Simulation summary

harmonic transition-state theory on r²SCAN+rVV10//rev-vdW-DF2 predicts that the reaction AlH3(N(CH3)3)* → AlH2(N(CH3)3)* + H* on Mo(110) precovered with 2.3 (Cp) per nm² (in-plane cell area 1.75 nm²) (remark: the same calculation in rev-vdW-DF2 missed its lab check on clean surfaces' barriers; it may split as it lands; may be too fast, as any rise to the separated fragments isn't counted) has a log10 of the forward rate constant in s⁻¹ (200 °C) of 12.5, a log10 of the forward rate constant in s⁻¹ (300 °C) of 12.7 and a log10 of the forward rate constant in s⁻¹ (400 °C) of 12.8.
r²SCAN-D4//ωB97X-D3(BJ) gives the gas-phase protolysis Ir(EtCp)(CO)2 + HI → IrI(CO)2 + EtCpH (EtCpH: 1-ethylcyclopentadiene) (remark: the same calculation in ωB97M-V missed its lab check on transition metals' reaction enthalpies) a reaction enthalpy at 298 K of 67.0 kJ/mol.
GGA-PBEsol predicts that the molybdenum impurity atom on the (110) facet of W (wolfram) (Im-3m, no. 229) (surface: vicinal (5 4 -1), unreconstructed, step direction: [1-11], terrace width: 11.6 Å, line density: 1 Mo per 8.2 Å of step, site: terrace center, top layer, substituting W) has a magnetic moment of Mo of 0.0 μB.
r²SCAN+rVV10 gives a Br atom (bonded to Hf; accepting an H bond from N; one of 4 alike) of intact adsorbed HfBr4 on TiN(111) with NH adsorbed at 100% of the lattice positions that the next N atoms would occupy (at a coverage of 1.08/nm²) (remark: an idealized termination) a bond length Br-Hf of 2.64 Å, a hydrogen-bond length from H to its acceptor (accepted from N) of 2.21 Å and a height above the adsorbate-free surface's top heavy atom of 2.9 Å.